1. Ce$_{2}$NpN$_{4}$ (Pbam, orthorhombic): r²SCAN free-carrier plasma frequency 0.65 eV, RMS Fermi velocity 0.78 ×10⁵ m/s, product of electrical resistivity ρ and carrier mean free path λ 108 ×10⁻¹⁶ Ω m², minimum plasma frequency 0.60 eV, Drude plasma energy (maximum over directions) 0.70 eV, best-axis ρλ 77.5 ×10⁻¹⁶ Ω m²
2. ordered ScHf$_{0.5}$Zr$_{1.5}$N$_{3}$ (C2/m, monoclinic): r²SCAN free-carrier plasma frequency 6.33 eV, RMS Fermi velocity 8.32 ×10⁵ m/s, product of electrical resistivity ρ and carrier mean free path λ 10.7 ×10⁻¹⁶ Ω m², minimum plasma frequency 5.93 eV, Drude plasma energy (maximum over directions) 6.56 eV, best-axis ρλ 10.1 ×10⁻¹⁶ Ω m²
3. Sr2Pd3Au4 (Fmmm): r²SCAN free-carrier plasma frequency 3.87 eV, RMS Fermi velocity 6.31 ×10⁵ m/s, product of electrical resistivity ρ and carrier mean free path λ 21.9 ×10⁻¹⁶ Ω m², minimum plasma frequency 3.36 eV, Drude plasma energy (maximum over directions) 4.48 eV, best-axis ρλ 19.8 ×10⁻¹⁶ Ω m²
4. SrPd$_{2}$Al (R$\bar{3}$m, rhombohedral): r²SCAN free-carrier plasma frequency 5.66 eV, RMS Fermi velocity 8.24 ×10⁵ m/s, product of electrical resistivity ρ and carrier mean free path λ 13.3 ×10⁻¹⁶ Ω m², minimum plasma frequency 2.89 eV, Drude plasma energy (maximum over directions) 6.63 eV, best-axis ρλ 9.94 ×10⁻¹⁶ Ω m²